Computed values

When V$_{6}$AsP in No. 200 is calculated with DFT (r2SCAN), the bulk modulus B$_{0}$ is 216 GPa.